With hybrid DFT (HSE06), we obtain for (C2H7ON4)(C2N3) (C2/c) a calculated smallest direct band-gap energy Eg,dir of 5.55 eV.
Calculations on ScTiO (P4/nmm) with DFT (r2SCAN) yield a largest site-resolved magnetic moment of 0.59 Bohr magnetons, a saturation magnetization of 0.00 T, an unsigned degree of spin polarisation at EF of 0.00 % and an E(lowest non-FM order) − E(FM) of -32 meV per magnetic atom.
With hybrid DFT (HSE06), we obtain for B2CS (I-42d) a calculated Eg of 2.22 eV.
Calculations on a (11-20) slab of PdBi (P63/mmc) with DFT (r2SCAN) yield a workfunction of 4.38 eV.
With DFT (r2SCAN), we obtain for Sc2Rh3Zn (P-3m1) an E_form of -0.94 eV/atom.
With hybrid DFT (HSE06), we obtain for Dy2(SeO4)3 (Pbcn) (remark: 4f levels left out) a calculated Eg of 6.37 eV.
With r2SCAN+rVV10, we obtain for a (111) slab of HfZnAl2 (P4/mmm) a surface formation energy of 1.86 J m-2.
With hybrid DFT (HSE06), we obtain for Sr2DyTaO6 (P21/c) (remark: 4f levels left out) a calculated smallest direct band-gap energy Eg,dir of 5.56 eV.